First-principles data

With binary-encounter-Bethe (BEB) theory on Hartree-Fock orbitals with an ωB97M-V threshold, we obtain for gaseous GeF(OH)3 (name: fluorotrihydroxygermane) (remark: this method missed its lab check) a peak electron-impact TICS of 8.30 Å². With HSE, we obtain for oxygen interstitial near the heterointerface of an amorphous Al$_{2}$O$_{3}$ film on amorphous SiO$_{2}$ (depth 0.5 Å in amorphous Al$_{2}$O$_{3}$ measured from interface 2, bonds to 1 O and 1 Si in the +1 charge state and to 1 Al and 1 Si in the -2 state) (remark: one site in one model) a total spin moment in charge state 0 of 0.00 Bohr magnetons, a nearest-neighbour distance of the O atom (O–O), q = 0 of 1.475 Å and an IAO partial charge on O (charge state 0) of -0.45 e. With transition-state theory with Eckart tunneling on ωB97M-V//ωB97X-D3(BJ), we obtain for the gas-phase ligand exchange Rh(hfac)(CO)2 + SiH2Cl2 → RhH(CO)2 + SiHCl2OC(CF3)(CHC(CF3)(O)) (hfac: hexafluoroacetylacetonate) (remark: not checked against measurements) a log10 of the bimolecular rate constant in cm³/(molecule·s) at 100 °C (high-pressure limit) of -27.2, a log10 of the bimolecular rate constant in cm³/(molecule·s) at 200 °C (high-pressure limit) of -24.8, a log10 of the bimolecular rate constant in cm³/(molecule·s) at 300 °C (high-pressure limit) of -23.3 and a log10 of the bimolecular rate constant in cm³/(molecule·s) at 400 °C (high-pressure limit) of -22.1. Calculations on an O atom (bonded to 4 In; 2.54 Å from the defect) at an O vacancy with one H 2.0 Å away (charge -1; as H on metal; the missing O was bonded to 3 In and 1 Zn; the metals nearest to the vacant site are Zn at 1.5 Å, In at 2.0 Å, In at 2.3 Å, In at 2.8 Å and In at 3.0 Å) in amorphous indium zinc oxide with an atomic In:Zn ratio of 1:1 with r²SCAN (remark: not checked against measurements; a learned potential made the glass; it may ionize in a larger cell; metals trap two of the electrons, and in HSE06 such forms are almost never as stable as charge +1; without the cell's charged background, about 0.2 eV higher per unit of positive charge; with the core hole its sign may differ) yield an initial-state O 1s binding energy relative to the average for oxygen in the defect-free film of 0.17 eV and a defect-induced initial-state shift in the O 1s binding energy of the same atom of -0.21 eV.